First-principles data

1. amorphous SiO2 slab with an areal density of 4.1 OH per nm², etch step (*O)SiF3 + HF(g) + H2O(g) → *OH + H2O(g) + SiF4(g) (HF breaking the last Si-O back bond, with H2O as the proton's relay; once the site has reacted with 2 HF), initial bond lengths at one Si site: Si–F 1.57, 1.57, 1.57 Å, Si–O 1.59 Å, cell area 1.45 nm²: RPBE//r2SCAN+rVV10 (remark: r2SCAN+rVV10 missed its lab check on barriers; one patch of a glass that a learned potential made; one site of one small amorphous model; the surface is metastable, as it has a lower form) reaction barrier with respect to the adsorbed reactant 0.64 eV, transition state energy with respect to the separated reactants -0.23 eV, reverse reaction barrier with an intermediate as the initial state -0.07 eV, Ea,overall (largest rise from any state to a later one, incl. desorption) 0.86 eV
2. Si(100)(2×1) with two Cl atoms per dimer (one on each Si), etch step (*Si)2(*SiCl)SiCl + HCl(g) → (*Si)(*SiCl)SiCl2 + *SiH (HCl breaking the Si-Si back bond; biaxially strained by +2%), 1.23 nm² supercell: r2SCAN+rVV10 (remark: this method missed its lab check on barriers) reaction barrier measured from the adsorbed initial state 1.50 eV, TS energy relative to isolated reactants 1.33 eV, backward activation energy Ea,b 1.34 eV, overall Ea (max. rise from any state to a later state) 1.50 eV